Co(0001) in contact with MoB2(10−14) (rhombohedral MoB2 type) | r2SCAN+rVV10 | interfacial distance 1.70 angstrom
Ni2Ge on a BeTe(001) substrate | r2SCAN with HSE06 band edges (remark: this method failed a lab check: a barrier's change between two contacts on one III–V crystal; this method failed a lab check: a barrier's change between two nitrides or other such compounds on Si or Ge) | Schottky barrier Φn 2.06 eV | Schottky barrier Φp 0.35 eV
CrVO4-type InVO4(010)/trigonal Te(10-10) | r2SCAN+rVV10 | work of interfacial separation 0.52 J/m² | minimum interfacial distance 3.06 angstrom | interface dipole 1.69 eV
InSe on PtTeS | HSE06 with r2SCAN's spin-orbit shift | calculated bandgap of PtTeS 1.230 eV | calculated bandgap of InSe 2.388 eV
HgMgS (37.5% Hg)/MgSSe (56.25% Se) heterostructure, pseudomorphic on InP(001) | HSE06 + SOC | ΔEc (MgS0.4375Se0.5625 relative to Hg0.375Mg0.625S) 1.140 eV | ΔEv (Hg0.375Mg0.625S relative to MgS0.4375Se0.5625) 0.313 eV | calculated bandgap of Hg0.375Mg0.625S 2.276 eV | calculated bandgap of MgS0.4375Se0.5625 3.729 eV
Y3Ge5 on an AlGaAs2(001) substrate | r2SCAN | specific interfacial energy -0.15 J/m²
K0.5Ag0.5TaO3/KTa0.5Nb0.5O3 heterostructure, pseudomorphic on K0.5Ag0.5TaO3(001) | a dielectric-dependent hybrid + SOC | ΔEv (K0.5Ag0.5TaO3 relative to KTa0.5Nb0.5O3) 0.215 eV | calculated bandgap of K0.5Ag0.5TaO3 3.584 eV | calculated bandgap of KTa0.5Nb0.5O3 3.332 eV
L12-ordered CuAu3(100)/hexagonal K3Sb(10-11) | r2SCAN+rVV10 | minimum interfacial distance 2.64 angstrom | interface dipole 3.58 eV
Ir2Si on a Si(110) substrate, with Mg segregation | r2SCAN with HSE06 band edges (remark: this method failed its lab check) | Schottky barrier Φn 0.72 eV | Schottky barrier Φp 0.40 eV
chalcopyrite MgGeP2(100)/tetragonal Si3Ge(110) [diamond structure (100)] interface, fit 3 | r2SCAN+rVV10 (remark: not checked against measurements) | ΔEv (MgGeP2 relative to Si3Ge) -0.55 eV | ΔEc (MgGeP2 relative to Si3Ge) 0.68 eV
Pt(111) in contact with ZrO2(001) (baddeleyite structure) | r2SCAN+rVV10 | interfacial distance 1.71 angstrom
NbN on an InP(001) substrate | r2SCAN with HSE06 band edges (remark: this method failed a lab check: a barrier's change between two contacts on one III–V crystal; this method failed a lab check: a barrier's change between two nitrides or other such compounds on Si or Ge) | Schottky barrier Φn 0.39 eV | Schottky barrier Φp 0.94 eV
a-Al0.7Ta0.3O1.54N0.17/GaN interface | r2SCAN with hybrid band edges (remark: a learned potential made the glass; this method failed a lab check: barrier for electrons) | conduction band discontinuity (Al0.7Ta0.3O1.54N0.17 relative to GaN) 1.836 eV
amorphous Al0.7Zr0.3O1N0.43 on GaN | r2SCAN with hybrid band edges (remark: a learned potential made the glass) | valence band discontinuity (barrier for holes) 0.349 eV
Nb(110) in contact with TiSi2(010) (C49 structure) | r2SCAN+rVV10 | interfacial distance 1.93 angstrom
tetragonal InGaP2(100) [zincblende (110)]/cubic Si(110) interface, fit 3 | r2SCAN+rVV10 with dielectric-dependent hybrid r2SCAN band edges (remark: not checked against measurements) | ΔEv (InGaP2 relative to Si) -0.26 eV | ΔEc (InGaP2 relative to Si) 0.52 eV
cubic NbO(100)/cubic LaPd3(100) | r2SCAN+rVV10 | work of interfacial separation 4.32 J/m² | minimum interfacial distance 2.41 angstrom | ΔΦ (NbO relative to LaPd3) -1.48 eV
AlGaN (12.5% Al)/AlGaN (56.25% Al) heterostructure, pseudomorphic on GaN(0001) | HSE06 + SOC (remark: this method failed a lab check: barrier for holes) | ΔEv (Al0.125Ga0.875N relative to Al0.5625Ga0.4375N) 0.243 eV
In0.375Al0.625As0.875P0.125/InGaAs (31.25% In) heterostructure, pseudomorphic on GaAs(001) | HSE06 + SOC | ΔEc (In0.3125Ga0.6875As relative to In0.375Al0.625As0.875P0.125) -0.510 eV | ΔEv (In0.375Al0.625As0.875P0.125 relative to In0.3125Ga0.6875As) -0.372 eV | calculated bandgap of In0.375Al0.625As0.875P0.125 1.760 eV | calculated bandgap of In0.3125Ga0.6875As 0.878 eV
2D heterostructure MoSeS/MoSSe | r2SCAN+rVV10 with HSE06 band edges (remark: this method failed a lab check: barrier for holes) | ΔEv (MoSSe relative to MoSeS) 0.677 eV
Ga3Nb gate on a-SiO2 | r2SCAN with HSE06 band edges (remark: a learned potential made the glass; doubtful) | Schottky barrier Φp 4.939 eV
monolayer GaSe on Pb(111) | r2SCAN+rVV10 with HSE06 band edges (remark: this method failed a lab check: a barrier's change between two contacts, against spectra) | Schottky barrier Φn 0.59 eV | Schottky barrier Φp 2.398 eV
LaGa2 on a ZnSe(001) substrate | r2SCAN with HSE06 band edges (remark: this method failed its lab check) | Schottky barrier Φn 0.64 eV | Schottky barrier Φp 1.65 eV
cubic ZnSe(110)/tetragonal MgSiAs2(110) interface, fit 2 | r2SCAN+rVV10 (remark: this method missed its lab check) | ΔEv (ZnSe relative to MgSiAs2) -0.39 eV | ΔEc (ZnSe relative to MgSiAs2) -0.06 eV
TiAl on a GaAs(110) substrate | r2SCAN | specific interfacial energy 0.02 J/m²
orthorhombic Ni2Si(001)/orthorhombic Al4CO4(110) | r2SCAN+rVV10 (remark: this method failed a lab check: work of separation) | work of interfacial separation 1.00 J/m²
a-Nb2O5/AlGaAs2 interface | dielectric-dependent PBE0 (remark: a learned potential made the glass; this method failed its lab check) | calculated band-gap energy of the gate insulator 5.268 eV
R-3m TlBiS2(10-14) on F-43m TiCoSb(110) | r2SCAN+rVV10 | work of interfacial separation 1.81 J/m² | minimum interfacial distance 2.22 angstrom | interface dipole -0.27 eV
rhombohedral LaCuO2(01-12)/tetragonal InGaSb2(001) [zincblende (100)] interface | r2SCAN+rVV10 with HSE06 band edges | ΔEv (LaCuO2 relative to InGaSb2) -2.53 eV | ΔEc (LaCuO2 relative to InGaSb2) 1.17 eV
film of cubic SrMg(110) on tetragonal LiOH(001) | r2SCAN+rVV10 with HSE06 band edges (remark: this method failed a lab check: a barrier's change between two metals on one substrate) | Schottky barrier Φn 0.71 eV | Schottky barrier Φp 5.48 eV
monolayer Bi2Se3 on TaC(100) | r2SCAN+rVV10 (remark: the sheet didn't stay whole) | rigid work of separation 0.777 J/m² | interlayer distance 2.861 angstrom | work function Φ of the contact 3.632 eV | change in E_vac after adding the 2D layer 0.896 eV
Au(111) in contact with NbSi2(0001) (C40 type) | r2SCAN+rVV10 | work of separation (WoS) 2.62 J/m² | Wad (capped at 2γ_metal) 2.45 J/m² | equilibrium contact angle 0 ° | interfacial distance 2.14 angstrom